First-principles data

formula, space group, theory, mass density [g cm⁻³], decomposition energy (negative if stable) [meV per atom], cohesive energy [eV per atom], expt.
CrPbO4, "P2_1/c, no. 14", r2SCAN+rVV10, 6.29, 9, 4.83, "density 6 g/cm³ (crocoite, monoclinic, given as specific gravity), cohesive energy 2519.2 kJ/mol (standard enthalpy of atomisation at 298 K)"